According to r2SCAN, Li$_2$EuSiSe$_4$ (I$\bar{4}$2m, no. 121) has a r2SCAN BTE mean free path Λ$_{50}$ at 50% thermal conductivity accumulation at 300 K of 17.7 nm and a fractional four-phonon contribution to the inverse lifetime of heat-carrying phonons at 300 K from Boltzmann transport theory at the r2SCAN level of 9.5 %.